First-principles data

amorphous gallium-zinc oxide (1:2 Ga:Zn), Ga atom (bonded to 4 O; 3.47 Å from the defect) at an O vacancy (charge 0; the missing O was bonded to 1 Ga and 2 Zn; nearest metals Zn at 1.3 Å, Ga at 1.6 Å, Zn at 1.7 Å, Zn at 3.4 Å and Ga at 3.5 Å) by HSE06 on r2SCAN geometries (remark: such values missed their lab check; a learned potential made the glass) => quadrupole coupling C_Q of ⁷¹Ga -18.3 MHz
amorphous gallium-zinc oxide (5:1 Ga:Zn), Ga atom (bonded to 4 O; 2.82 Å from the defect) at interstitial H (charge -1; as H on metal; nearest metals Ga at 1.5 Å, Zn at 2.1 Å, Ga at 2.5 Å, Ga at 2.8 Å and Ga at 2.9 Å) by HSE06 on r2SCAN geometries (remark: such values missed their lab check; a learned potential made the glass; usually not the lowest form at this charge; the sign means little, as η is near 1) => quadrupole coupling C_Q of ⁷¹Ga 12.8 MHz